Calculated properties

With r2SCAN+rVV10, we obtain for Ru on Se's site in free-standing monolayer 2H-MoSe2 (remark: such values missed their lab check) a transition level ε(+/0) measured from the VBM of 0.25 eV, a transition level ε(+/0) measured down from the CBM of 1.33 eV, an ε(+1/0) − E$_{vac}$ of -5.33 eV, a transition level ε(0/−) measured from the VBM of 1.42 eV, a transition level ε(0/−) measured down from the CBM of 0.15 eV and an ε(0/-1) − E$_{vac}$ of -4.16 eV.
With r2SCAN+rVV10, we obtain for Na/In co-doped zinc-blende ZnO (8.33% Na and 8.33% In, as fractions of cation sites) (stress-free, Zn$_{40}$Na$_{4}$In$_{4}$O$_{48}$ SQS supercell, one configuration) an effective coordination number of Zn of 3.9, a mean bond length of zinc atoms of 1.967 angstrom, an effective coordination number of In of 4.0, a mean bond length of indium atoms of 2.061 angstrom, an effective coordination number of Na of 4.0 and a mean bond length of sodium atoms of 2.204 angstrom.
Calculations on the SiBr$_{3}$N(CH$_{3}$)$_{2}$ adsorbate on the Si termination of HfSi(210) (axis convention b < c < a) with rev-vdW-DF2 yield a closest Br(ads)–Hf(surf) contact of 2.85 angstrom, an internal C-N bond length of the adsorbate of 1.46 angstrom, an internal N-Si bond length of the adsorbate of 1.70 angstrom and a maximum Si–Br bond distance in the adsorbate of 2.29 angstrom.
With rev-vdW-DF2, we obtain for the elementary step Al(C$_{2}$H$_{5}$)Br$_{2}$* → Al(C$_{2}$H$_{5}$)Br* + Br* on D0₂₃-type ZrAl$_{3}$(110) with Al termination an Al-Br bond length in the transition state (breaking bond) of 3.05 angstrom, a rigid-slab imaginary frequency at the first-order saddle point, given as a positive number of 40 1/cm, a transition-state net Bader charge of the adsorbate of -1.17 e and a zero-point energy correction to the forward activation energy of -0.01 eV.